DFT results

Crystal, Symmetry, Method, V/N [Å³/atom]
Ta4GeSi7, P4mm, r²SCAN+SOC, 14.7
MoCo, Pmma, DFT-r2SCAN, 12.6